| Formula | Symmetry | Case | Method | Remark | Result |
|---|---|---|---|---|---|
| HgAl2S4 | I-4 | neutral Al vacancy (site 1 of 2), 35-atom cell, from the pure elements | DFT (PBEsol) | doubtful | formation energy 6.48 eV |
| (11-20)-oriented trigonal PdNiSn2 surface | P-3m1 | 8.0 Å film | HSE06 hybrid DFT | doubtful: it includes the strain energy of another functional's geometry | surface energy per unit area 1.21 J/m2 |
| rhombohedral LaAlB2O6 | R-3 | substitutional Ca impurity at the La site, 1 in 4 | DFT (PBEsol) | - | net spin magnetic moment per cell 1 μB; maximum site-projected spin moment 0.045 μB |
| monoclinic In7GaAl2P6As4 | C2 | - | HSE06 hybrid DFT | - | In–neighbour distance averaged over the 4 closest atoms 2.564 Å; Ga–neighbour distance averaged over the 4 closest atoms 2.436 Å |
| orthorhombic Co2NiAgAl4 | Cmmm | neutral Al on the Ni site, 32-atom cell | r2SCAN meta-GGA | - | DOS near EF (about ±0.4 eV) 0.460 states/eV per atom |
| RbLi2Br2Cl | Imm2 | - | PET-OMAD-S+D3(BJ) (machine-learned potential) | - | atomic volume 23.8 A^3/atom |
| tetragonal RhPt4 | I4/m | - | DFT-LDA | - | calculated electronic band gap 0.00 eV |
| hexagonal Rh3In | P63/mmc | - | DFT (PBEsol) | - | formation energy from the elements -0.15 eV atom⁻¹ |